DFT results

Zr<sub>2</sub>Al<sub>2</sub>O<sub>7</sub> in non-crystalline form, reaction Al-O + NH3 → Al-NH2 + H-O of one molecule with one Al-O bond, at a 1.96 Å scissile bond chosen as representative, where the attacked aluminum has 5 O ligands and the leaving oxygen binds 1 Al and 2 Zr at 102° and 139° to the bond by transition-state theory on r2SCAN+rVV10 (remark: not checked against measurements; a learned potential made the glass; other bonds change too; the search is unsure in glasses with a metal; the attacked bond doesn't fully break; no tunnelling or back reaction) => log10 of the rate constant in s⁻¹ from the pre-reaction complex at 400 °C 3.6, log10 of the number of reactions per bond per second at 400 °C when equilibrated with the gas at 1 bar -14.7, log10 of the rate constant in s⁻¹ from the pre-reaction complex at 900 °C 7.7, log10 of the number of reactions per bond per second at 900 °C when equilibrated with the gas at 1 bar -6.6
Ga-doped 3C-SiC (F-43m, 4.5×10²⁰ cm⁻³, 0.926% of Si sites substituted), neutral dopants in a periodic supercell, undoped r2SCAN lattice parameters, without SOC by r²SCAN (remark: not checked against measurements) => distance of E<sub>F</sub> below the VB edge 0.053 eV, depth of E<sub>F</sub> below the CB edge 1.735 eV
gas-phase dissociative electron attachment e⁻ + ZnMe(CH2SiMe3) → Zn(CH2SiMe3) + CH3⁻ by B2GP-PLYP-D3(BJ)//ωB97X-D3(BJ) (remark: not checked against measurements) => E<sub>th</sub> (thermochemical, 0 K) 3.11 eV
Cl atom elimination from MoFCl<sub>5</sub> upon gas-phase electron capture to leave the MoFCl<sub>4</sub>⁻ anion by r2SCAN-D4//ωB97X-D3(BJ) (remark: not checked against measurements) => E<sub>th</sub> (thermochemical, 0 K) -1.97 eV